DFT results

- Li₃RuC₄ (Immm, no. 71): r²SCAN formation energy 0.1 eV/atom
- ordered AlTe₀.₅Se₀.₅ (R3m, no. 160): PET-MAD-S 1.6+D3(BJ) (machine-learned potential) formation energy -0.6 eV/atom
- Hg₂CdTe₃ (Imm2, no. 44): LDA (remark: doubtful: it includes the strain energy of another functional's geometry) formation energy -0.2 eV/atom
- Mn₂CoPO₇ (Cm, no. 8): PBE+U formation energy -2.0 eV/atom
- half-Heusler DyNiSb: PBEsol (remark: doubtful) formation energy -0.9 eV/atom
- iron monosilicide (P6₃/mmc, no. 194): RPBE formation energy 0.2 eV/atom; vs experiment: FeSi (P213): formation enthalpy = -80.33 kJ/mol (298 K)
- Sc₂Al₃BN₆ (P3m1, no. 156): PBE formation energy -1.2 eV/atom
- HgZnSeTe (R3m): PBEsol formation energy -0.2 eV/atom
- RuTiSi₄ (R3̄m, no. 166): PET-OMat-S (machine-learned potential) formation energy -0.3 eV/atom
- CaHg₅ (F4̄3m, no. 216): PET-MAD-S 1.6 (machine-learned potential) formation energy -0.1 eV/atom
- SiGe₂ (P3̄m1, no. 164): LAK formation energy 0.0 eV/atom
- Mo2S3Te (Ima2): MACE-MPA-0 (machine-learned potential) formation energy -0.5 eV/atom